Calculated properties

Within r2SCAN+rVV10 on rescaled r2SCAN geometries, Cl trapped at a vacancy of O in RuO2 (P42/mnm) (Cl next to 3 Ru and 5 O) (remark: not checked against measurements; run without spin, though r2SCAN would give the crystal moments) is found to have an Eb of interstitial Cl to the vacancy (no ZPE, Eb > 0 for attraction) of 6.47 eV and an Eb(Cl–vacancy) for interstitial Cl (positive = bound, incl. r²SCAN ZPE) of 6.46 eV.